First-principles data

At the HSE06 with spin–orbit coupling level, electron transport in TlIO₃ (thallous iodate) (R3m, No. 160) shows a S at carrier concentration 1e+18 cm⁻³ and T = 300 K of -413 μV/K, a S at carrier concentration 1e+19 cm⁻³ and T = 300 K of -219 μV/K and a S at carrier concentration 1e+20 cm⁻³ and T = 300 K of -69 μV/K. At the r2SCAN with spin–orbit coupling level, holes in the valence band of SrNbO₂N (strontium niobium oxynitride) (Ima2, No. 46) shows a S at carrier concentration 1e+18 cm⁻³ and T = 600 K of 750 μV/K, a S at carrier concentration 1e+19 cm⁻³ and T = 600 K of 551 μV/K, a S at carrier concentration 1e+20 cm⁻³ and T = 600 K of 353 μV/K and a S at carrier concentration 1e+21 cm⁻³ and T = 600 K of 159 μV/K. According to r2SCAN+rVV10, Sr4OBr6 (P63mc) has a vibrational contribution to the free energy at 50 K of 22 meV/atom, a vibrational contribution to the free energy at 100 K of 16 meV/atom, a vibrational contribution to the free energy at 200 K of -11 meV/atom, a vibrational contribution to the free energy at 298 K of -50 meV/atom, a vibrational contribution to the free energy at 600 K of -211 meV/atom and a vibrational contribution to the free energy at 1000 K of -484 meV/atom. According to HSE, Ag1 B1 S2 (C2/c, No. 15) has a high-frequency relative permittivity of 5.50, an index of refraction (n) of 2.35, a birefringence δ of 0.234, a normal-incidence reflectance below the band gap of 0.162 and an electronic polarisability of 10.6 Å³ per formula unit. According to r²SCAN, Cs1 In3 (I4̄m2, No. 119) (absolute temperature 300 K) has a median phonon MFP for thermal transport of 20 nm, a median vg of heat-carrying phonons of 1.4 km/s and a κ-weighted median phonon relaxation time of 12 ps. According to r²SCAN, F5 Ga1 Mg1 (C222₁, No. 20) (remark: signs depend on the cell's orientation) has an electro-optical coefficient r52 of 0.56 pm/V, an electro-optical coefficient r63 of 0.30 pm/V and an electro-optical coefficient r41 of -0.16 pm/V. According to r²SCAN, Ba2 Nb5 O9 (P4/mmm, No. 123) (absolute temperature 600 K) has a cubic-to-harmonic force ratio in percent at classical thermal displacements of 20, a percentage contribution of four-phonon processes to the scattering of heat-carrying phonons of 11 and a tunnelling contribution as a percentage of thermal conductivity of 8. At the r2SCAN+rVV10 level, Al1 Ga1 Se4 Sr1 (P4/nbm, No. 125) shows a Sr-projected mean phonon frequency of 98 cm^-1, a Ga-projected mean phonon frequency of 177 cm^-1, an Al-projected mean phonon frequency of 323 cm^-1 and a Se-projected mean phonon frequency of 143 cm^-1. At the r2SCAN+rVV10 level, SrZrSe₃ (strontium zirconium selenide) (Pnma, No. 62) shows a frequency of the highest phonon mode of 276 cm^-1, a maximum longitudinal phonon frequency at the Gamma point of 276 cm^-1, a mean phonon frequency of 133 cm^-1, a Debye temp. (from avg. phonon frequency) of 255 K, a largest gap in the phonon spectrum of 0 cm^-1 and a zero-point energy of 24.8 meV/atom. According to HSE06 with spin–orbit coupling, Br2 Nb1 Se2 (P1̄, No. 2) has a S (undoped, τ ∝ 1/DOS, 900 K) of -372 μV/K. According to r2SCAN and HSE06, O14 Rh1 Si2 Sr8 (C2, No. 5) has a high-frequency relative permittivity of 3.46, an index of refraction (n) of 1.86, a birefringence δ of 0.028, a normal-incidence reflectance below the band gap of 0.090, an electronic polarisability of 39.1 Å³ per formula unit and a maximum polar-mode LO frequency ωLO of 973 cm^-1. According to r²SCAN, Ag1 Bi2 O8 Ru1 (Cmmm, No. 65) has an average on-site force constant of Ag of 214 N/m, an average on-site force constant of Bi of 271 N/m, an average on-site force constant of Ru of 415 N/m and an average on-site force constant of O of 148 N/m.